Simulation summary

1. clean InP(110), reaction Si2H6(g) → SiH3* + SiH3* (dissociative adsorption; SiH3 goes to the In atom and SiH3 to the P atom) at two top atoms that surface each other across a trough (bare In and bare P), 1.47 nm² cell: r2SCAN+rVV10 length of the new Si-In bond in the product 2.60 Å, length of the new Si-P bond in the product 2.24 Å